DFT results

Na$_{3}$LiB$_{4}$C$_{4}$ (P-6m2) by DFT (r2SCAN) => formation energy -0.20 eV atom⁻¹
MgV$_{3}$O$_{4}$F$_{4}$ (Pm), neutral missing O atom (Va$_{\mathrm{O}}$) (site 3 of 4), simulation box of 24 atoms by DFT (r2SCAN) => average outward movement of the atoms coordinating the defect site 0.119 angstrom, displacement d$_{max}$ of the most displaced host atom 0.129 angstrom
InAl$_{2}$P$_{2}$As (Cm), (010)-oriented surface, 8.0 Å thick film by DFT (PBEsol) => ionisation energy 5.53 eV
Zn6S2Se3Te (Cm), Br substituting for Se (site 2 of 3), 1 in 9 by hybrid DFT (HSE06) (remark: doubtful: it includes the strain energy of another functional's geometry) => energy of substitution 2.02 eV
Sc4Cu2ZnAl (R-3m), (11-20) surface, 9.3 Å film by DFT (r2SCAN) => ⟨d$_{NN}$⟩ 2.715 angstrom, slab thickness d between the centres of the outermost atoms 7.279 angstrom, closest atom–atom distance 2.624 angstrom
NaTl$_{2}$BiI$_{6}$ (R3), I-site Br (Br$_{\mathrm{I}}$) (site 1 of 2), substituted fraction x = 1/18 by DFT (r2SCAN) => theoretical maximum bandgap in the neighbourhood of the Fermi energy 2.671 eV, theoretical electronic gap between occupied and empty levels 2.671 eV
Pb3SnS4 (C2/m), (010) surface, 4.1 Å film by DFT (PBEsol) => ionisation energy 4.77 eV
Mg$_{3}$Y$_{2}$Cu (P6$_{3}$/mmc) by SG4 => electronic density of states near the Fermi level (within about 0.4 eV) 1.063 states/eV per atom
ordered TaAs$_{0.4}$P$_{0.6}$ (P-6m2), As-site Ge (Ge$_{\mathrm{As}}$), substituted fraction x = 1/6 by DFT (PBEsol) => energy of substitution 1.17 eV
Cs$_{2}$GeCl$_{5}$I (I4mm) by DFT (LDA) => theoretical band gap 1.03 eV
BaMgAu$_{2}$, (11-20)-oriented slab, about 14 Å thick, orientation given in the ordered crystal's axes, with silver in place of the outermost gold by DFT (LDA) => workfunction 2.96 eV
RuPdGaAl (Pmmm), Ga-site Hg (Hg$_{\mathrm{Ga}}$), substituted fraction x = 1/8 by DFT (r2SCAN) => lattice parameter a 3.110 angstrom, b-axis lattice constant 4.228 angstrom, c 4.229 angstrom, mean distance between the dopant and its 8 nearest neighbours 2.710 angstrom, ΔV/V (per-atom volumes) 1.652 %